When the initial uptake of bis(cyclopentadienyl)dimethylhafnium after the inhibitor trimethoxy(propyl)silane (100 Pa; a full layer wherever it stays) on clean Cu(111) compared with amorphous SiO₂ with an OH density of 4.1 nm⁻² (precursor at 10 Pa) is calculated with transition-state theory on rev-vdW-DF2//r2SCAN+rVV10 (no better than guessing on published processes) (remark: this method missed its lab check on sticking probabilities; first steps on ideal surfaces, not a film's selectivity; one patch of a glass that a learned potential made; the limits are for a further step that takes 1 s or no time; the slab has a lower form; this approach missed its lab check on selectivity; uptake on Cu(111) may be too high), the lower bound on log10 of the ratio of uptake rates, Cu(111) to SiO₂, at 150 °C is -12.9, the lower bound on log10 of the ratio of uptake rates, Cu(111) to SiO₂, at 250 °C is -11.8, the lower bound on log10 of the ratio of uptake rates, Cu(111) to SiO₂, at 350 °C is -10.4, the orders of magnitude by which uptake on Cu(111) is faster than on SiO₂ at 150 °C, upper limit is -7.3, the orders of magnitude by which uptake on Cu(111) is faster than on SiO₂ at 250 °C, upper limit is -7.0 and the orders of magnitude by which uptake on Cu(111) is faster than on SiO₂ at 350 °C, upper limit is -6.4.